Computed values

formula & space group & system & theory & remark & result \\
\hline
orthorhombic Ni5Ir3 & No. 35 & - & DFT-PBEsol & doubtful & crystal density 15.17 g/cm3 \\
Bi2Te2Se & - & 2D sheet, -1% in-plane biaxial strain & DFT-PBEsol & - & average nearest-neighbor distance 3.029 angstrom; thickness excluding van der Waals radii 7.286 angstrom; shortest Bi–neighbor distance in the first coordination shell 3.020 angstrom; maximum first-shell bond length around bismuth 3.064 angstrom \\
antifluorite SnK2Cl6 & - & - & DFT-PBE & - & calculated lowest direct band-gap energy E_dir 2.454 eV \\
tetragonal RuZrPb2O6 & No. 123 & - & DFT-PBE & doubtful: it includes the strain energy of another functional's geometry & ΔH_f -1.63 eV/atom \\
cubic GaAgPtCd & No. 216 & same cell size and shape as InPtAgGa & optB88-vdW & - & calculated E_g 0.00 eV \\
B2PN & - & 2D sheet, -3% in-plane biaxial strain & WC & - & conduction band minimum below the vacuum level 3.06 eV \\
rhombohedral ordered Zr0.5Hf0.5O2 & No. 166 & - & DFT (LDA) & doubtful: it includes the strain energy of another functional's geometry & ΔH_f -3.86 eV/atom \\
tetragonal PtRb2H4 & No. 139 & same cell size and shape as K2PtH4 & hybrid DFT (HSE06) & - & calculated lowest direct band-gap energy E_dir 4.016 eV \\
CuSn3O4 & P4mm & - & rev-vdW-DF2 & - & crystal density 5.996 g/cm3; average nearest-neighbor distance 2.136 angstrom; lattice parameter along the a axis 3.845 angstrom; unit-cell parameter c 9.063 angstrom; mean distance d_avg of the 4 nearest atoms from the Cu site 1.955 angstrom \\
trigonal Hf3TiSe4Te4 & No. 156 & same cell size and shape as TiPt3Se4Te4 & PBE+D3(BJ) & - & average nearest-neighbor distance 2.660 angstrom; mean distance d_avg of the 6 nearest atoms from the Hf site 2.679 angstrom \\
orthorhombic HfGe2TiO8 & No. 25 & uniaxial [010] strain of +3%, laterally clamped & PBE+D3(BJ) & - & m_e* 0.39 m₀ \\
SrRuO3 & I4/mcm & -1% biaxial strain in the (001) plane & DFT-PBEsol & - & ε_zz (z normal to the (001) plane) 0.851 % \\
antifluorite K2PtCl6 & Fm-3m & - & GW (G0W0@PBE) & - & calculated E_g 4.01 eV \\
trigonal AlIn5P5As & No. 156 & - & GFN1-xTB (tight binding) & - & V/N 25.8 Å³ per atom \\
tetragonal AlSc2YN4 & No. 139 & - & DFT-PBE & - & direction-averaged hole mass m_h (harmonic mean) 0.387 m₀ \\
tetragonal NbKO3 & No. 99 & uniaxial strain ε = -1.5% along [110] & WC & - & calculated E_g 1.43 eV \\